Calculated properties

[LAK on r2SCAN geometries] amorphous mixed oxide of indium, gallium and zinc in the atomic proportions 2:1:3, O atom (bonded to 2 In and 1 Ga; to 2 In, 1 Ga and 1 Zn without the defect; 2.80 Å from the defect) at interstitial H (charge -1; as a hydroxyl; nearest metals Zn at 2.5 Å, Ga at 2.7 Å, Zn at 2.7 Å, In at 2.9 Å and In at 2.9 Å) (remark: such values missed their lab check; a learned potential made the glass; it may ionize in a larger cell; metals trap two of the electrons, and in HSE06 such forms are almost never as stable as charge +1; includes a lasting rearrangement of the glass): C_Q (e²qQ/h) of ¹⁷O = 4.66 MHz
[HISS] HZO (Pc, #7), Mg-vacancy pair (Mg_Hf–V_O), O site, 2 Hf + 1 Zr neighbours at a mean 2.11 Å, net moment 0 μB at charge 0 and 1 μB at charge -1 (remark: from an extrapolated curve; such barriers missed their lab check, and real ones can be far lower): classical barrier for electron capture at charge state 0 (configuration-coordinate diagram) = 0.01 eV
[CCSD(T)//ωB97X-D3(BJ)] the gas-phase dissociative ionization e⁻ + TaCl4(OMe) → TaCl3(OMe)⁺ + Cl + 2 e⁻ (remark: not checked against measurements): thermochemical threshold at 0 K = 10.30 eV
[r2SCAN+rVV10] acetic acid adsorbed on Pt(111), with a quarter layer of O in fcc hollows (2×2), molecularly adsorbed at 0.94 per nm² (remark: not checked against measurements; at best metastable, as a reacted form is lower in r2SCAN+rVV10): binding energy to the surface (negative if bound) = -0.90 eV
[HSE06 ΔSCF on r2SCAN geometries] aluminum nitride, substitutional Au impurity at the Al site (Au_Al), charge -2, atom: N with 3 Al at 1.82 Å and 1 Au at 2.21 Å, 2.2 Å from the defect (remark: such values missed their lab check): N 1s core-level shift relative to the perfect crystal = -1.56 eV
[LAK on r2SCAN geometries] non-crystalline In-Ga oxide of metal composition In:Ga = 1:2, In atom (bonded to 6 O; 3.62 Å from the defect) at an O vacancy with one H 2.7 Å away (charge -1; as H on metal; the missing O was bonded to 1 In and 2 Ga; the metals nearest to the vacant site are Ga at 0.8 Å, In at 2.3 Å, Ga at 2.8 Å, Ga at 3.2 Å and Ga at 3.5 Å) (remark: such values missed their lab check, which had only other elements; a learned potential made the glass; metals trap two of the electrons, and in HSE06 such forms are almost never as stable as charge +1): ¹¹⁵In quadrupolar coupling constant C_Q = 139 MHz
[DFT-HSE06] α-quartz SiO2 (P3221), Sc on Si's site (remark: not checked against measurements): lowest stable defect charge state = -1 e
[rev-vdW-DF2//r2SCAN+rVV10] LaF₃(0001), reaction La(SCH3)3* → La vacancy + La(SCH3)3(g) at a top La atom (originally bonded to 9 F), 1.33 nm² surface cell (remark: not checked against measurements): E_des of the etch product = 5.98 eV
[DFT-PBEsol] diffusion of the O self-interstitial along the (110) twin boundary in monoclinic ZrO2, charge 0 (remark: the same calculation in r2SCAN missed its lab check): migration barrier Em, [001] direction = 1.07 eV, in-plane hopping barrier perpendicular to [001] = 1.26 eV, migration barrier along the easiest direction, referenced to bulk = 0.26 eV, migration barrier in the easiest direction minus the bulk's, plus the segregation energy = -0.03 eV
[r2SCAN ΔSCF on r2SCAN+rVV10 geometries] pristine monoclinic HfO₂(001), surface Hf atom (bonded to 5 O, and to Cl of the adsorbate; 0.6 Å below the adsorbate-free surface's top heavy atom) beside intact adsorbed ZrCl4, surface concentration Γ = 0.95 nm⁻² (remark: its lab check passed, but had no case like this; the surface is metastable, as it has a lower form; partly dissociated, with a bond stretched by over 18%; its calibration, in a metal, may not carry over; a bond of the surface opens; less sure for a transition metal in a compound): binding energy Eb of the hafnium 4f7/2 level with respect to the vacuum level of the surface without adsorbates (calibrated to one measured line) = 22.33 eV
[B2GP-PLYP-D3(BJ)//ωB97X-D3(BJ)] gas-phase DEA reaction WCl₅(NiPr₂) + e⁻ → WCl₄(NiPr₂)⁻ + Cl (remark: not checked against measurements): thermochemical threshold at 0 K = -0.41 eV
[r2SCAN with semicore states] amorphous In-Ga-Zn oxide (In:Ga:Zn = 2:1:2), O atom (bonded to 4 In at 2.19 to 2.41 Å), defect-free, quenched sample 5 (remark: such values missed their lab check; a learned potential made the glass): C_Q (e²qQ/h) of ¹⁷O = -2.61 MHz
[PBE0-D3(BJ) on r2SCAN+rVV10 geometries] amorphous Zr₂Al₂O₇ network, reaction Zr-O + NH3 → Zr-NH2 + H-O of one molecule with one Zr-O bond, reacting bond 2.03 Å long, chosen for low transition-state and product energies, attacked atom Zr bonded to 7 O, leaving atom O bonded to 1 Al and 2 Zr, angles 104° and 129° to the bond (remark: a learned potential made the glass; the attacked bond doesn't fully break): theoretical supercell bandgap at the Γ point in the transition state = 5.47 eV, theoretical product-state energy gap of the cell at the Gamma point = 5.73 eV
[r2SCAN+rVV10//rev-vdW-DF2] RuOF₄* dissociation to RuOF₃* + F* on O/Ru(0001) with 9.8 O atoms/nm², surface cell area 1.02 nm² (remark: the same calculation in rev-vdW-DF2 missed its lab check on clean surfaces' barriers; the barrier may be too high, as the path starts above the reactants' lowest state; the layer rearranges into a higher form than its reference, and a lower one may exist; the path may rise further; only an estimate, as no saddle converged): apparent activation energy relative to the gas-phase reactant = -2.09 eV
[r2SCAN ΔSCF on r2SCAN+rVV10 geometries] bare GaN(10-10) surface, surface Ga atom (bonded to 3 N, and to Br of the adsorbate; 0.2 Å below the adsorbate-free surface's top heavy atom) beside intact adsorbed HBr, surface concentration Γ = 1.01 nm⁻² (remark: its lab check passed, but had no case like this; at best metastable, as a reacted form is lower): Ga 2p3/2 chemical shift referenced to the substrate's own Ga 2p3/2 line = 0.59 eV, Ga 2p3/2 CLS in the initial-state approximation, relative to the substrate peak = 0.55 eV, final-state component of the Ga 2p3/2 CLS (referenced to the substrate line) = 0.04 eV
[r2SCAN ΔSCF on r2SCAN+rVV10 geometries] adsorbate-free Ir (111) facet, Br atom (bonded to Si, and to Ir of the surface; one of 3 alike) of intact adsorbed SiBr4, surface concentration Γ = 0.98 nm⁻² (remark: its lab check passed, but had no case like this; at best metastable, as a reacted form is lower): Br 3d5/2 core-level binding energy (CLBE, Fermi-level reference, aligned to one measured peak) = 68.71 eV
[DFT-r2SCAN] interstitial H near SiO₂ on Si-strained Si₀.₅Ge₀.₅(001), site in a-SiO₂ at 5.4 Å from interface no. 1, bound to 1 O in the +1 state and to 1 Si in the -1 state (remark: one site in one model; its depth differs with its charge; the same calculation in HSE06 missed its lab check): effective correlation energy U for defect charge q = 0 = -0.99 eV
[RPBE//rev-vdW-DF2] reaction Cu(P(CH3)3)(Cp)* → Cu(cyclo[CCHCHCHCH])(P(CH3)3)* + H* on Al-terminated θ-CuAl2(001) precovered with 3.3 (Cp) per nm², surface cell area 1.83 nm² (remark: the surface itself rearranges; the layer rearranges into a higher form than its reference, and a lower one may exist; the search may have missed a lower arrangement of the layer; it binds differently on the clean surface): change in transition-state energy from the clean surface, with both energies relative to the gas = 2.28 eV
[r2SCAN molecular dynamics] adsorbate-free α-Al₂O₃(0001), one impact of a neutral 50 eV Ar atom, incident along the normal, aimed at a point 0.1 Å from the highest Al atom, on a line that passes 0.10 Å from Al at the top and 1.61 Å from O 0.1 Å below the top, slab at 0 K (remark: one trajectory, not a mean): largest depth attained by Ar along the inward normal from the uppermost host atom (negative above it) = -0.89 angstrom, smallest projectile–Al internuclear distance during the collision = 1.31 angstrom, smallest projectile–O internuclear distance during the collision = 2.02 angstrom, max. recoil KE of any Al slab atom = 38.52 eV, max. recoil KE of any O slab atom = 2.38 eV
[RPBE-D3(0) on r2SCAN+rVV10 geometries] one HF molecule on free-standing monolayer h-BN with a 13-atom hole (the three rings about one B) whose 9 rim atoms each carry one H (remark: r2SCAN+rVV10 missed its lab check on the few such cases measured; partly strain, at r2SCAN+rVV10's lattice constant; only a gas that has settled in a well meets a barrier): ΔE (free gas → permeation TS) = -0.239 eV
[harmonic transition-state theory on RPBE//rev-vdW-DF2] reaction AlH(Cp)* → AlH* + (Cp)* on Al-terminated D023-ZrAl3(110): log10 of the forward rate coefficient in s⁻¹ at 200 °C = 7.5, log10 of the forward rate coefficient in s⁻¹ at 300 °C = 8.4, log10 of the forward rate coefficient in s⁻¹ at 400 °C = 9.0, log10 of the reverse rate constant in s⁻¹ at 300 °C, per site at unit coverages = 9.5
[optB86b-vdW on r2SCAN geometries] TiSi (Pnma), interstitial Pt (remark: not checked against measurements; it pushes an atom of Si off its site): solution energy of Pt relative to bulk Pt = 2.90 eV
[HSE06 on r2SCAN+rVV10 geometries] vacancy-compensated Zr-doped AlN in the layered hexagonal phase, kept flat, with 6.25% Zr and 2.08% vacancies per cation site, epitaxially strained to the (0001) plane of the wurtzite phase at +3% biaxial strain, single Al₄₄Zr₃N₄₈ SQS (remark: this method missed its lab check): theoretical Eg (counting any defect levels) = 3.8 eV
[ωB97M-V/C-PCM//B3LYP-D4] wet-etch step in which H₃PO₄ in water breaks the Sn-O bond of the SnO₂ cluster model Sn(OH)₃-OSn(OH)₃, +1 explicit H₂O, etchant 1 mol/L, metal coordinates the incoming group first (remark: this method missed its lab check; includes the metal's uptake of water; the metal may hold too few waters; forms with a further bridge, which can be much lower, were left out): Gibbs free energy of association of the separated reactants into the reactant complex at 25 °C = -13.8 kJ/mol, free energy of intermediate 1 (bond not yet cleaved, new ligand other than water bound to the metal) at 25 °C with respect to the separated reactants = -85.1 kJ/mol, free energy of the hydrogen-transfer transition state TS2 with respect to the isolated reactants at 25 °C = -47.9 kJ/mol, ΔG of the second intermediate vs. separated reactants (bond intact, new ligand other than H2O on the metal, 25 °C) = -64.7 kJ/mol, product-complex free energy at 25 °C, referenced to the free reactants = -14.1 kJ/mol